First-principles data

Sc3MgO in No. 47; HSE06; bulk modulus 78 GPa